| Crystal | Space group | System | Method | Result |
|---|---|---|---|---|
| Al3BC3 | P63/mmc | - | hybrid DFT (HSE06) | theoretical band gap 2.63 eV |
| FeCo6(11-20) | R-3 | - | DFT (r2SCAN) | surface energy 2.67 J/m^2 |
| CaSn4Te5 | I4/mmm | - | r2SCAN+rVV10 | bulk modulus K 45 GPa |
| Mn3Ga2O8 | C2/m | start: r²SCAN | DFT (r2SCAN) | band gap of the r2SCAN starting point for G0W0 1.35 eV |
| Cu4MnS4 | I-42m | - | hybrid DFT (HSE06) | theoretical band gap 0.00 eV |
| Hf2Zn | I4/mmm | - | DFT (r2SCAN) | ΔEf -0.20 eV atom⁻¹ |
| SrI2 | Pnma | - | DFT (r2SCAN) | G 8 GPa; modulus of elasticity 21 GPa |
| Ge2As2Te5 | P-3m1 | - | r2SCAN+rVV10 | ΔEf -0.01 eV atom⁻¹ |
| Hg2Zn2TeSe3 | C2 | - | r2SCAN+rVV10 | ΔEf -0.47 eV atom⁻¹ |
| Cu2NiO3 | Pmmn | - | r2SCAN+U | bulk modulus K 127 GPa |
| Cs2TeO4 | Pnma | - | DFT (r2SCAN) | bulk modulus K 21 GPa |
| wollastonite (CaSiO3) | P-1 | - | hybrid DFT (HSE06) | theoretical direct gap Eg^dir 6.82 eV |